Simulation summary

Task: estimate the r²SCAN result for the neutral nitrogen vacancy (site 1 of 2) in Ta$_{2}$N (space group P-31m, No. 162) (N-rich environment, 27 atoms per supercell).
Answer: energy of formation 3.5 eV

Q: What does PET-OMat-S (machine-learned potential) give for the neutral germanium vacancy in La$_{2}$Cu$_{3}$Ge (space group Fmmm, No. 69) (36-atom simulation cell, with respect to the elemental phases)?
A: The energy of formation is 2.0 eV.

Task: estimate the HSE06 result for neutral hydrogen in an interstitial position in CdO (space group P6$_{3}$mc, No. 186) (O-rich environment, 32 atoms per supercell) (remark: doubtful: it includes the strain energy of another functional's geometry).
Answer: energy of formation 0.0 eV

Task: estimate the PBEsol result for a neutral S vacancy in LaSF (space group P63/mmc) (24-atom cell, from the pure elements).
Answer: energy of formation 4.5 eV

Q: What does PET-OMat-S (machine-learned potential) give for neutral nitrogen in an interstitial position in Au$_{4}$InP$_{10}$ (space group R3m, No. 160) (30-atom simulation cell, with respect to the elemental phases)?
A: The energy of formation is 1.7 eV.

Task: estimate the PBEsol result for the neutral sulfur vacancy (site 1 of 5) in MgZn$_{5}$S$_{5}$Se (space group P3m1, No. 156) (36-atom simulation cell, with respect to the elemental phases).
Answer: energy of formation 3.8 eV

Task: estimate the r2SCAN+SOC result for the neutral scandium vacancy (site 7 of 7) in Sc$_{14}$HfTi (space group Amm2, No. 38) (32-atom simulation cell, with respect to the elemental phases) (remark: doubtful: it includes the strain energy of another functional's geometry).
Answer: energy of formation 2.4 eV

Q: What does rev-vdW-DF2 give for a neutral Se vacancy (next to 2 Bi, 2 Se and 3 Sr) in SrAuBiSe3 (space group P21/m) (24-atom cell, from the pure elements) (remark: doubtful: it includes the strain energy of another functional's geometry)?
A: The energy of formation is 1.9 eV.

Task: estimate the HSE06 result for a neutral Hf-on-La antisite in LaHf2Ir2 (space group I4/mmm) (25-atom cell, from the pure elements) (remark: doubtful: it includes the strain energy of another functional's geometry).
Answer: energy of formation 1.6 eV

Task: estimate the r²SCAN result for a neutral calcium-on-gallium antisite defect in Ca$_{2}$Cu$_{3}$Ga (space group P6$_{3}$/mmc, No. 194) (36-atom simulation cell, with respect to the elemental phases).
Answer: energy of formation 2.9 eV

Task: estimate the r²SCAN result for a neutral Zn vacancy in CaMgZn2Al2 (space group P-3m1) (36-atom cell, from the pure elements).
Answer: energy of formation 1.3 eV

Q: What does HSE06 give for neutral hydrogen in an interstitial position in Y$_{6}$SnP$_{2}$S$_{3}$ (space group P-1, No. 2) (36-atom simulation cell, with respect to the elemental phases) (remark: doubtful: it includes the strain energy of another functional's geometry)?
A: The energy of formation is 0.5 eV.